formula	space group	case	functional	remark	result	measured
cubic CdHfF6	No. 225	at p = 16 GPa	DFT-PBEsol	-	lowest optical phonon at the zone centre (negative if imaginary) -148.5 cm⁻¹; mean electronic relative permittivity 2.182; long-wavelength refractive index (mean over directions) 1.477; birefringence (extraordinary less ordinary index) 0.000	-
rhombohedral ScAlO3	No. 167	-	r2SCANh	-	computed band gap 5.46 eV	-
KAsF4	C2	+1.5% biaxial strain in the (001) plane, other dimensions held	DFT (r2SCAN)	-	energy relative to the unstrained cell 1.082 meV/atom; mean in-plane stress, positive in tension 0.646 GPa	-
SrAu2AlSn	Imm2	-	DFT-PBEsol	-	bulk modulus 70 GPa	-
tetragonal MgSeO4	No. 82	(001)-plane biaxial strain: +1.5%	DFT (r2SCAN)	without LO-TO splitting	highest zone-center phonon 916 cm⁻¹	-
YPt2Al3	P6/mmm	-	DFT (r2SCAN)	-	density 8.888 g/cm³; mean distance to the nearest neighbour 2.686 Å; lattice constant a 5.377 Å; lattice constant c 4.178 Å; mean distance from the Pt site to its 6 nearest neighbours 2.603 Å	YPt2Al3 (YPt2Al3 type, Cmmm): density 8.93 g/cm³ (single crystal, X-ray density, single-crystal XRD)
anatase-type ZrO2	-	-	SCAN+rVV10	doubtful: it includes the strain energy of another functional's geometry	energy relative to the P21/c structure 71.76 meV/atom	-
NbAs	I41md	+2% biaxial strain in the (110) plane, other dimensions held	DFT (LDA)	-	energy relative to the unstrained cell 17.90 meV/atom; mean in-plane stress, positive in tension 8.133 GPa	-
cubic BaSrAuAg	No. 216	-	DFT-PBEsol	without LO-TO splitting	highest zone-center phonon 108 cm⁻¹	-
tetragonal BaCdIn3	No. 119	-	HISS	-	volume 29.2 Å³ per atom	-
monoclinic Ta2RuCN2	No. 6	-	MS-PBEl	-	volume 11.4 Å³ per atom	-
cubic CdHe2TiF6	No. 225	-	r2SCAN+D3(BJ)	-	static dielectric constant 6.4	-
tetragonal NbAuAl2	No. 123	-	rev-vdW-DF2	-	volume 16.5 Å³ per atom	-
orthorhombic Hf3BN2	No. 71	(001)-plane biaxial strain: -2.25%	TM	-	volume 11.8 Å³ per atom	-
tetragonal BaPt2Zn2	No. 139	-	AM05	-	density of states within about 0.2 eV of the Fermi level 0.389 states/eV per atom	-
Li2BiSbO4	P2/m	-	r2SCAN+D3(BJ)	without LO-TO splitting	highest zone-center phonon 450 cm⁻¹	-
tetragonal Zn4O3S	No. 121	at p = 12 GPa	DFT-PBEsol	-	lowest optical phonon at the zone centre (negative if imaginary) 96.64 cm⁻¹	-
HfCuGaAl	Pmmm	-	DFT-PBEsol	-	bulk modulus 128 GPa	-
orthorhombic WTi2VC4	No. 25	-	DFT-PBEsol	-	volume 10.1 Å³ per atom	-
cubic BaRuIn3	No. 221	-	AM05	-	density of states within about 0.2 eV of the Fermi level 0.609 states/eV per atom	-
monoclinic Al2BiPTe4	No. 10	-	DFT (r2SCAN)	without LO-TO splitting	highest zone-center phonon 283 cm⁻¹	-
tetragonal Mg8Sr3Er	No. 115	-	DFT (r2SCAN)	doubtful	density of states within about 0.4 eV of the Fermi level 0.841 states/eV per atom	-
trigonal GeSi5	No. 156	(0001)-plane biaxial strain: -0.75%	hybrid DFT (HSE06)	-	computed band gap 1.06 eV	-
CaZnSi	C2/m	on the lattice of CaZnAl	r2SCAN+SOC	-	density of states within about 0.2 eV of the Fermi level 0.258 states/eV per atom	-
Zn2PCl2	C2/m	on the lattice of Hg2PCl2	hybrid DFT (HSE06)	-	computed band gap 2.66 eV	-
monoclinic NbAsP	No. 12	-	r2SCAN0	-	volume 16.8 Å³ per atom	-
tetragonal Li4OCl2	No. 139	-	r2SCAN-L	-	computed band gap 5.70 eV	-
K3Sr3P2Sb	P-62m	-	DFT (r2SCAN)	doubtful	hole mass (harmonic mean over directions) 0.978 m_e	-
tetragonal BaCaBiF	No. 129	-	DFT-PBEsol	without LO-TO splitting	highest zone-center phonon 217 cm⁻¹	-
monoclinic Ag3Tl2BiO6	No. 12	(100)-plane biaxial strain: +0.8%	PET-OMAD-S (machine-learned potential)	-	volume 16.8 Å³ per atom	-
triclinic ZrWSn2Se3S5	No. 1	-	r2SCAN+D3(BJ)-ATM	-	formation energy -0.77 eV per atom	-
tetragonal LaPd2B2C	No. 139	-	MS-PBEl	-	density of states within about 0.2 eV of the Fermi level 0.359 states/eV per atom	-